First-principles data

| formula | space group | case | functional | remark | result |
|---|---|---|---|---|---|
| PtAuZn | I4mm | - | HSE06 | - | density of states within about 0.2 eV of the Fermi level 0.221 states/eV per atom; mean Fermi velocity 12.08 10⁵ m/s |
| Ti2Ge | P4/nmm | - | r2SCAN | - | density of states within about 0.2 eV of the Fermi level 0.846 states/eV per atom; Drude plasma energy (mean over directions) 3.757 eV; Drude plasma energy (in the basal plane) 4.324 eV; Drude plasma energy (along c) 2.228 eV; resistivity times mean free path, ρλ (mean over directions) 11.89 10⁻¹⁶ Ω m²; resistivity times mean free path, ρλ (in the basal plane) 8.999 10⁻¹⁶ Ω m² |
| SnMoGe2 | Pmc21 | - | PBEsol | - | density of states within about 0.2 eV of the Fermi level 0.302 states/eV per atom |
| CaLa2Zn3 | P4/mmm | - | PBEsol | - | density of states within about 0.2 eV of the Fermi level 0.767 states/eV per atom; shear modulus (Hill average) 26.04 GPa; Young's modulus (Hill average) 65.51 GPa; elastic constant C11 66.50 GPa; elastic constant C12 35.50 GPa; elastic constant C13 32.84 GPa |
| CuAl5 | P-1 | - | optB86b-vdW | - | density of states within about 0.2 eV of the Fermi level 0.347 states/eV per atom |
| TaNi6Sn | P4/mmm | - | HSE06 | - | density of states within about 0.2 eV of the Fermi level 0.411 states/eV per atom |
| TiRh2Ge2 | I4/mmm | +1% biaxial strain in the (001) plane | HSE06 | - | density of states within about 0.2 eV of the Fermi level 0.415 states/eV per atom; energy relative to the unstrained cell 2.961 meV/atom; mean in-plane stress, positive in tension 2.679 GPa |
| ordered ScSb0.2P0.8 | Immm | - | HSE06 | - | density of states within about 0.2 eV of the Fermi level 0.101 states/eV per atom |
| ZrAuZn4 | P6/mmm | biaxially strained by +1.6% in the (11-20) plane | r2SCAN+SOC | - | density of states within about 0.2 eV of the Fermi level 0.395 states/eV per atom |
| WRuIrCo | Pmmm | - | HSE06 | - | density of states within about 0.2 eV of the Fermi level 0.294 states/eV per atom; mean Fermi velocity 6.464 10⁵ m/s; shear modulus (Hill average) 218.3 GPa; Young's modulus (Hill average) 542.7 GPa; Poisson's ratio (Hill average) 0.243; longitudinal speed of sound in a polycrystal 6.168 km/s |
| TiTaWAl | F-43m | - | r2SCAN | doubtful: the average over energy may be far from the value at the Fermi level itself, and can even change the other way | density of states within about 0.2 eV of the Fermi level 0.367 states/eV per atom |
| C49 zirconium disilicide | - | - | LDA (VWN) | - | density of states within about 0.2 eV of the Fermi level 0.249 states/eV per atom |
| IrRh3 | Pmmm | - | r2SCAN | - | density of states within about 0.2 eV of the Fermi level 1.184 states/eV per atom; mean Fermi velocity 4.555 10⁵ m/s; Drude plasma energy (mean over directions) 9.137 eV; resistivity times mean free path, ρλ (mean over directions) 3.823 10⁻¹⁶ Ω m² |
| Ti4N | Pm-3m | - | WC | - | density of states within about 0.2 eV of the Fermi level 0.975 states/eV per atom |
| ScPd5Sb | P4/mmm | using the ScPd5As cell parameters | HSE06 | - | density of states within about 0.2 eV of the Fermi level 0.131 states/eV per atom |
| Sr2CuZnO4 | P4/mmm | biaxially strained by +1% in the (001) plane | HSE06 | - | density of states within about 0.2 eV of the Fermi level 0.071 states/eV per atom; energy relative to the unstrained cell 2.067 meV/atom; mean in-plane stress, positive in tension 2.015 GPa |
| YNiCu | P-6m2 | - | BEEF-vdW | - | density of states within about 0.2 eV of the Fermi level 0.671 states/eV per atom; mean Fermi velocity 4.113 10⁵ m/s |
| PdCuZn2 | P4/mmm | - | SCAN | - | density of states within about 0.2 eV of the Fermi level 0.306 states/eV per atom; mean Fermi velocity 8.992 10⁵ m/s |
| Cu3Si (tricopper silicide) | Pmm2 | - | HISS | - | density of states within about 0.2 eV of the Fermi level 0.201 states/eV per atom; mean Fermi velocity 11.55 10⁵ m/s |
| PtRhB2 | I-4m2 | - | AM05 | - | density of states within about 0.2 eV of the Fermi level 0.470 states/eV per atom; mean Fermi velocity 4.902 10⁵ m/s |
| Sc3RhZn2 | P4/mmm | - | PBEsol+SOC | - | density of states within about 0.2 eV of the Fermi level 0.756 states/eV per atom |
| ScZr2N | Cmmm | - | PBEsol | - | density of states within about 0.2 eV of the Fermi level 0.705 states/eV per atom; mean Fermi velocity 3.774 10⁵ m/s; shear modulus (Hill average) 44.06 GPa; Young's modulus (Hill average) 116.6 GPa; Drude plasma energy (mean over directions) 4.290 eV; resistivity times mean free path, ρλ (mean over directions) 11.77 10⁻¹⁶ Ω m² |
| Mn4Co3Ni | P4/mmm | - | LDA (VWN) | - | density of states within about 0.2 eV of the Fermi level 0.939 states/eV per atom; spin polarisation near the Fermi level 59.85 %; largest spin moment on one atom 3.083 μB |
| Hf2ZrSe4Te2 | P3m1 | at 3 GPa | r2SCAN+rVV10 | - | density of states within about 0.2 eV of the Fermi level 0.179 states/eV per atom |